C-precovered Mo(110) (5.3 C per nm²) with adsorbed MoCl2, surface cell area 1.12 nm² by r²SCAN+rVV10//rev-vdW-DF2 (remark: the same calculation in rev-vdW-DF2 missed its lab check on clean surfaces; the surface itself rearranges; the layer has a lower arrangement that the search missed) → formation energy relative to Mo(s), HCl(g) and H2(g) -3.23 eV, change in adsorption energy relative to the clean surface (positive = weaker binding) -0.14 eV
RuCp adsorbed on Ru(0001) precovered with 3.9 O per nm², 1.02 nm² cell by optB88-vdW//rev-vdW-DF2 (remark: the same calculation in rev-vdW-DF2 missed its lab check on clean surfaces) → formation energy relative to Ru(s), CH4(g) and H2(g) 5.42 eV, change in adsorption energy relative to the clean surface (positive = weaker binding) 0.54 eV
interstitial F in amorphous InGaZnO4, at a site where it rests at charge -1 as a fluoride ion, with F bonded to In at 2.10 Å, In at 2.23 Å, Fermi level at the conduction band minimum, against ½F2 by HSE06 hybrid DFT (remark: a learned potential made the glass; not checked against measurements; one site in one model) → defect formation energy, q = -1 -3.13 eV
Si(CH3)(OC(CH3)(CHC(CH3)(O)))* on Ir(111) by rev-vdW-DF2 (remark: this method missed its lab check) → formation energy w.r.t. CH4(g) + SiH4(g) + H2O(g) + H2(g) 1.86 eV
CF3CO adsorbed on Rh(111) precovered with 4.0 CO per nm², 1.01 nm² cell by optB88-vdW//rev-vdW-DF2 (remark: the same calculation in rev-vdW-DF2 missed its lab check on clean surfaces) → formation energy w.r.t. H2O(g) + CH4(g) + HF(g) + H2(g) 3.54 eV, change in adsorption energy relative to the clean surface (positive = weaker binding) 0.05 eV
atomic Si adsorbed on Si-terminated tetragonal MoSi2(112) precovered with 12.1 O per nm², surface cell area 1.24 nm² by RPBE//rev-vdW-DF2 (remark: the same calculation in rev-vdW-DF2 missed its lab check on clean surfaces; the surface itself rearranges; the layer rearranges into a higher form than its reference, and a lower one may exist; the layer has a lower arrangement that the search missed; may include a further rebuilding of the surface) → formation energy w.r.t. SiH4(g) + H2(g) 1.24 eV, change in adsorption energy relative to the clean surface (positive = weaker binding) 1.23 eV